DFT results

Calculations on the (100) surface of CdBe4Te5 (space group Cmc21) with r²SCAN+rVV10 yield a surface energy of 0.44 J/m2.

Calculations on the (100) surface of TlAgCd2Se2S2 (space group Fmm2) with r2SCAN yield a surface energy of 0.36 J/m2.

Calculations on the (02-21) surface of Ba4Mn4CrO4(SO4)7 (space group P3) with r²SCAN+U yield a surface energy of 0.50 J/m2.

With r2SCAN, we obtain for the (-121) surface of OsIrSiP7 (space group P1) a surface energy of 1.40 J/m2.

Calculations on the (001) surface of NaHg2InS4 (space group I-42m) with r2SCAN yield a surface energy of 0.16 J/m2.

Calculations on the (0001) surface of Th5Si4 (space group P6/mmm) with r2SCAN yield a surface energy of 1.62 J/m2.

Calculations on the (0001) surface of Li4MgO3 (space group R-3m) with r2SCAN yield a surface energy of 0.58 J/m2.

With r²SCAN+rVV10, we obtain for the (201) surface of LiCl·H2O (space group Pmma) a surface energy of 0.36 J/m2.

With r2SCAN, we obtain for the (001) surface of Sn(AsO4)(OH)·H2O (space group P-1) a surface energy of 0.33 J/m2.

Calculations on the (210) surface of H2SiCO (space group P4/m) with r²SCAN+rVV10 yield a surface energy of 0.13 J/m2.

Calculations on the (2-1-12) surface of SrLuMgGa2S6F (space group P312) with r²SCAN+rVV10 (remark: perhaps lowered by a distortion) yield a surface energy of 0.58 J/m2.

Calculations on the (110) surface of Fe2Al2Ge (space group C2/m) with r2SCAN yield a surface energy of 1.47 J/m2.

Calculations on the (331) surface of ordered In0.75Al0.25As (space group P-43m) with r²SCAN+rVV10 (remark: may be polar) yield a surface energy of 0.94 J/m2.

Calculations on the (10-16) surface of Ra4CuAsS3 (space group P-3m1) with r2SCAN yield a surface energy of 0.41 J/m2.

Calculations on the (20-21) surface of RuIrZn6 (space group P-3m1) with r2SCAN yield a surface energy of 1.37 J/m2.

With r2SCAN, we obtain for the (10-1) surface of Ti5O7 (space group C2/m) a surface energy of 1.31 J/m2.

Calculations on the (1-10) surface of NiV11O18 (space group P1) with r2SCAN yield a surface energy of 1.39 J/m2.

Calculations on the (110) surface of NaCuO2 (space group Cmcm) with r²SCAN+U yield a surface energy of 0.30 J/m2.

With r2SCAN, we obtain for the (332) surface of Bi4Ti3O12 (space group I-43d) a surface energy of 0.87 J/m2.

With r2SCAN, we obtain for the (121) surface of NiPd3Si4 (space group Pmc21) (treated as non-magnetic) a surface energy of 1.39 J/m2.

Calculations on the (211) surface of Ni2CuSi (space group Fm-3m) (treated as non-magnetic) with r2SCAN yield a surface energy of 2.00 J/m2.

With r2SCAN, we obtain for the (411) surface of Sr11P6O2 (space group Ibam) a surface energy of 0.56 J/m2.

Calculations on the (11-24) surface of ThAgZn (space group P63/mmc) with r2SCAN yield a surface energy of 1.19 J/m2.

With r2SCAN, we obtain for the (210) surface of Rb2NaGaF6 (space group Fm-3m) a surface energy of 0.59 J/m2.